pristine Pt(111), surface Pt atom (bonded to 9 Pt, and to O of the adsorbate; 0.1 Å above the adsorbate-free surface's top heavy atom) beside intact adsorbed acetic acid, surface coverage 0.94 nm⁻² / r²SCAN+rVV10 / smallest bonded Pt–Pt distance: 2.80 Å / max. Pt-Pt bond distance: 2.84 Å / surface–adsorbate Pt–O bond length: 2.16 Å